Calculated properties

rutile SnO2 [P42/mnm], Ta on Sn's site next to a vacancy of Sn, charge -3
functional: r2SCAN meta-GGA
average Bader charge of 2 Sn atoms 4.5 Å from the defect center: 2.54 e
average Bader charge of 2 Sn atoms 4.6 Å from the defect center: 2.56 e
Bader partial charge q on one tin atom lying 4.9 Å from the defect center: 2.56 e